First-principles data

When the H–vacancy complex (H(i)–V(B)) in h-BN (at the measured lattice, charge -2, C1 symmetry) is calculated with RPBE (remark: the structure may be metastable in r2SCAN), the H-N bond distance at the defect site is 1.069 angstrom and the H···N distance from the defect H atom to the nearest acceptor it points toward is 1.619 angstrom.

When the H–Ge complex (H(i)–Ge(Si)) in beta-Si3N4 (charge state -1, Cs symmetry) is calculated with DFT-r2SCAN, the H-N bond distance at the defect site is 1.011 angstrom, the H···N distance from the defect H atom to the nearest acceptor it points toward is 2.276 angstrom and the total spin magnetic moment is 0 μB.

When the H–Be complex (H(i)–Be(Ga)) in wurtzite GaN (space group P63mc) (0 charge state, C_3v configuration) is calculated with PBEsol at r²SCAN's lattice, the H-N bond distance at the defect site is 1.026 angstrom, the H···N distance from the defect H atom to the nearest acceptor it points toward is 2.479 angstrom and the average distance between the defect Be atom and 3 neighboring N atoms is 1.708 angstrom.

We ran RPBE at r²SCAN's lattice on Zn on Al's site next to interstitial H in wurtzite AlN (space group P63mc) (charge 0, C3v symmetry) and found that its H-N bond distance at the defect site is 1.020 angstrom.